Calculated properties

hexagonal CdTe(10-10) slab, 4.0 Å thick by PBE+D3(BJ) (remark: doubtful: it includes the strain energy of another functional's geometry) → surface energy 0.3 J/m2